{"compound": "Sr2BaO3", "space_group": "P-3m1", "system": "ordered P3m1 structure with 17% unlike-atom pairs", "method": "SevenNet-l3i5 (machine-learned potential)", "relative energy vs. the P-3m1 ordering with 33% heteroatomic pairs [meV/atom]": -1.169}
{"compound": "Ca2BaF6", "space_group": "P-3m1", "system": "ordered P3m1 structure with 17% unlike-atom pairs", "method": "PBE", "remark": "doubtful: it includes the strain energy of another functional's geometry", "relative energy vs. the P-3m1 ordering with 33% heteroatomic pairs [meV/atom]": -4.047}
{"compound": "Hf3S4Se2", "space_group": "P3m1", "method": "LDA", "remark": "doubtful: it includes the strain energy of another functional's geometry", "relative energy vs. the P-3m1 ordering with 33% heteroatomic pairs [meV/atom]": -0.092}
{"compound": "AlInScN3", "space_group": "P3m1", "system": "ordered P3m1 structure with 17% unlike-atom pairs", "method": "r2SCAN", "relative energy vs. the P-3m1 ordering with 33% heteroatomic pairs [meV/atom]": -8.409}
{"compound": "Pb2GeSe3", "space_group": "P3m1", "system": "ordered P3m1 structure with 17% unlike-atom pairs", "method": "revPBE", "remark": "doubtful: it includes the strain energy of another functional's geometry", "relative energy vs. the P-3m1 ordering with 33% heteroatomic pairs [meV/atom]": 2.560}
{"compound": "NaK2Cl3", "space_group": "P-3m1", "system": "ordered P3m1 structure with 17% unlike-atom pairs", "method": "WC", "remark": "doubtful: it includes the strain energy of another functional's geometry", "relative energy vs. the P-3m1 ordering with 33% heteroatomic pairs [meV/atom]": -0.156}